Calculated properties

Calculations on Ta4Ir5Zn (space group P4/mmm, no. 123) with r²SCAN yield a real part of the dielectric constant at a wavelength of 633 nm of 11 and an ε_2 at 633 nm of 18.
Calculations on Y2Ir5AlB2 (space group P4/mbm, no. 127) with r²SCAN yield a real part of the dielectric constant at a wavelength of 633 nm of 11 and an ε_2 at 633 nm of 21.
Calculations on ordered Mg0.8Zn0.2Rh (space group P4/mmm, no. 123) with r²SCAN yield a real part of the dielectric constant at a wavelength of 633 nm of -4.4 and an ε_2 at 633 nm of 9.7.
With r²SCAN, we obtain for Sc3MoB7 (space group Cmcm, no. 63) a real part of the dielectric constant at a wavelength of 633 nm of 6.7 and an ε_2 at 633 nm of 17.
With r²SCAN, we obtain for Ca2Pd7GaP3 (space group I-4m2, no. 119) a real part of the dielectric constant at a wavelength of 633 nm of -0.92 and an ε_2 at 633 nm of 15.
With r²SCAN, we obtain for Ba2Pd6SbTe (space group C2/m, no. 12) a real part of the dielectric constant at a wavelength of 633 nm of 2.1 and an ε_2 at 633 nm of 16.
Calculations on Sc2Mg2Au3 (space group R-3m, no. 166) with r²SCAN yield a real part of the dielectric constant at a wavelength of 633 nm of -9.8 and an ε_2 at 633 nm of 18.
With r²SCAN, we obtain for UNi2Al3 (space group P6/mmm, no. 191) a real part of the dielectric constant at a wavelength of 633 nm of 0.91 and an ε_2 at 633 nm of 21.
Calculations on Sc6PdP2S3 (space group C2/m) with r²SCAN yield a real part of the dielectric constant at a wavelength of 633 nm of 1.1 and an ε_2 at 633 nm of 6.8.
With r²SCAN, we obtain for CaMg2Zn (space group P4/nmm, no. 129) a real part of the dielectric constant at a wavelength of 633 nm of -21 and an ε_2 at 633 nm of 13.
With r²SCAN, we obtain for Ca3Au4Al7 (space group C2/m, no. 12) a real part of the dielectric constant at a wavelength of 633 nm of -11 and an ε_2 at 633 nm of 21.
Calculations on ScPd2Bi (space group Fm-3m, no. 225) with r²SCAN yield a real part of the dielectric constant at a wavelength of 633 nm of -6.2 and an ε_2 at 633 nm of 16.
With r²SCAN, we obtain for Sr2MgAu4Zn3 (space group P-4m2, no. 115) a real part of the dielectric constant at a wavelength of 633 nm of -13 and an ε_2 at 633 nm of 14.
Calculations on Y2Au3Sn (space group Pmm2) with r²SCAN yield a real part of the dielectric constant at a wavelength of 633 nm of -0.32 and an ε_2 at 633 nm of 19.
Calculations on Mg2GeBi (space group R3m, no. 160) with r2SCAN+rVV10 yield a real part of the dielectric constant at a wavelength of 633 nm of 11 and an ε_2 at 633 nm of 13.
Calculations on La2TiRh4As3 (space group P-4m2, no. 115) with r²SCAN yield a real part of the dielectric constant at a wavelength of 633 nm of 8.6 and an ε_2 at 633 nm of 17.
With r²SCAN, we obtain for Y2ZnSi2 (space group P4/mbm, no. 127) a real part of the dielectric constant at a wavelength of 633 nm of 8.1 and an ε_2 at 633 nm of 16.
Calculations on Sr2MgPt3Al4 (space group P-4m2) with r²SCAN yield a real part of the dielectric constant at a wavelength of 633 nm of -13 and an ε_2 at 633 nm of 13.
Calculations on Cu6ZnIn (space group P-6m2, no. 187) with r²SCAN yield a real part of the dielectric constant at a wavelength of 633 nm of -17 and an ε_2 at 633 nm of 5.3.
Calculations on Ca2Au4Zn3Ge (space group P-4m2) with r²SCAN yield a real part of the dielectric constant at a wavelength of 633 nm of -17 and an ε_2 at 633 nm of 18.
With r²SCAN, we obtain for Zr3RhAl3Si2 (space group P-62m) a real part of the dielectric constant at a wavelength of 633 nm of 2.2 and an ε_2 at 633 nm of 25.
With r²SCAN, we obtain for BaPt2In (space group R-3m, no. 166) a real part of the dielectric constant at a wavelength of 633 nm of -4.1 and an ε_2 at 633 nm of 9.3.
With r²SCAN, we obtain for KIr2As2 (space group I4/mmm, no. 139) a real part of the dielectric constant at a wavelength of 633 nm of 11 and an ε_2 at 633 nm of 8.5.
With r²SCAN, we obtain for Ba2CaPtO6 (space group Fm-3m) a real part of the dielectric constant at a wavelength of 633 nm of 0.62 and an ε_2 at 633 nm of 2.3.